When tetragonal P42/nmc Hf0.5Zr0.5O2 with Mg and Nb substituting 6.25% and 12.5% of the cations, respectively (no applied stress, one SQS realization with cell contents Hf13Zr13Nb4Mg2O64) is calculated with r²SCAN+rVV10 (remark: the tetragonal cell is distorted, and is tetragonal only on average), the effective coordination number of Mg is 5.4, the average bond length of Mg is 2.093 angstrom, the effective coordination number of O is 3.1 and the average bond length of O is 2.109 angstrom.